Computed values

Q: What does r2SCAN give for the Se_Te defect (next to 2 Au) in monoclinic K2ThAu2Te4 (C2/m) (1-in-16 replacement)?
A: The calculated maximum gap around the Fermi energy is 1.181 eV and the calculated occupied-unoccupied gap is 1.181 eV.

Task: estimate the HSE06 result for Cr substituting for Cd in CdIn2O4 (I41/amd) (1 in 4).
Answer: calculated maximum gap around the Fermi energy 1.143 eV, net magnetic moment of the simulation cell (spin only) 4 μB and maximum atom-resolved spin moment 3.611 μB